First-principles data

When Hf2O8SiSn (space group #119) is calculated with PET-OMat-S (machine-learned potential), the shear modulus (Hill average) is 29.39 GPa, the Young's modulus (Hill average) is 84.00 GPa, the elastic constant C11 is 212.0 GPa, the elastic constant C12 is 209.5 GPa, the elastic constant C13 is 134.5 GPa and the elastic constant C33 is 415.0 GPa.